formula  case  theory  remark  result
reaction Ru(tmm)(CO)3* → Ru(tmm)(CO)2* + CO* on Ru(0001) precovered with 7.5 H per nm²  1.59 nm² cell, tmm: trimethylenemethane  harmonic transition-state theory on r2SCAN+rVV10//rev-vdW-DF2  the same calculation in rev-vdW-DF2 missed its lab check on clean surfaces' barriers; an adsorbed state may be short-lived; no saddle, as the path falls straight to the products; may be too fast, as any rise to the separated fragments isn't counted  log10(k$_{f}$/s⁻¹) at 200 °C 12.2; log10(k$_{f}$/s⁻¹) at 300 °C 12.3; log10(k$_{f}$/s⁻¹) at 400 °C 12.4
step in which adsorbed HCOOH and adsorbed Cl react to give adsorbed HCOO and adsorbed HCl on Rh(111)  -  harmonic transition-state theory on RPBE//rev-vdW-DF2  -  common logarithm of the rate constant of the forward reaction in s⁻¹ per site, at 200 °C and unit coverages 5.5; common logarithm of the rate constant of the forward reaction in s⁻¹ per site, at 300 °C and unit coverages 6.9; common logarithm of the rate constant of the forward reaction in s⁻¹ per site, at 400 °C and unit coverages 7.9; log10 of the reverse rate constant in s⁻¹ at 300 °C, per site at unit coverages 12.6